LaAu3Sc4O12 (Im-3), at a temperature of 600 K
functional: DFT-r2SCAN
third-order force as a percentage of the second-order force for classical thermal displacements: 21
percentage share of four-phonon interactions in the scattering of heat-conducting phonons: 8
off-diagonal contribution to lattice thermal conductivity in percent: 9

LaNbO3(TeO3) (P-1)
functional: DFT-r2SCAN
static εr: 17.7

NaErP2S6 (P-1)
functional: DFT-r2SCAN
electron polaron coupling constant α: 2.61
Eb (electron polaron): 65 meV
electron effective mass including polaronic renormalisation: 1.8 m_e
⟨ħω_LO⟩: 24 meV

Cu2ZnSiTe2S2 (Fmm2), at a temperature of 600 K
functional: DFT-r2SCAN
third-order force as a percentage of the second-order force for classical thermal displacements: 29
percentage share of four-phonon interactions in the scattering of heat-conducting phonons: 26
off-diagonal contribution to lattice thermal conductivity in percent: 6

CdSnAsP (Cc)
functional: r²SCAN and r²SCAN+rVV10
maximum polar-mode LO frequency ωLO: 346 cm^-1

NaHoGeO4 (Pnma)
functional: DFT-r2SCAN
Na a-axis RMS displacement at 298 K: 0.119 angstrom
rms displacement of Na along the b axis at 298 K: 0.107 angstrom
Na c-axis RMS displacement at 298 K: 0.100 angstrom
Ho a-axis RMS displacement at 298 K: 0.066 angstrom
rms displacement of Ho along the b axis at 298 K: 0.069 angstrom
Ho c-axis RMS displacement at 298 K: 0.070 angstrom

AsPS3 (Ima2)
functional: r²SCAN+rVV10 and r²SCAN
electron polaron coupling constant α: 1.39
Eb (electron polaron): 31 meV
electron effective mass including polaronic renormalisation: 1.3 m_e
Fröhlich electron-phonon coupling parameter for holes: 1.26
polaronic binding energy of a hole: 29 meV
polaron effective mass mp* (holes): 1.1 m_e

KGd(SeO4)2 (P-3m1)
functional: DFT-r2SCAN
remark: has imaginary modes
minimum phonon frequency (negative if imaginary): -43 cm^-1
phonon cutoff frequency: 987 cm^-1
maximum ωLO(Γ): 984 cm^-1

chalcopyrite AgAlTe2, at a temperature of 300 K
functional: r²SCAN+rVV10
frequency at which the normalised accumulated lattice thermal conductivity reaches 50%: 21 cm^-1
frequency at which the normalised accumulated lattice thermal conductivity reaches 90%: 82 cm^-1

Ba5Ir2O10 (C2221)
functional: PBEsol+U
frequency ω of the strongest infrared-active mode: 645 cm^-1
IIR of the strongest band: 2455 km/mol
sum of IR intensities: 13769 km/mol
maximum polar-mode LO frequency ωLO: 701 cm^-1

Pt3Sb (I4/mmm)
functional: HSE06 + spin-orbit coupling
intrinsic Seebeck coefficient at 300 K with DOS scattering: -26 uV/K
intrinsic Seebeck coefficient at 600 K with DOS scattering: -38 uV/K
intrinsic Seebeck coefficient at 900 K with DOS scattering: -45 uV/K

YMoB4 (Pbam), at a temperature of 300 K
functional: DFT-r2SCAN
third-order force as a percentage of the second-order force for classical thermal displacements: 12
percentage share of four-phonon interactions in the scattering of heat-conducting phonons: 2
off-diagonal contribution to lattice thermal conductivity in percent: 1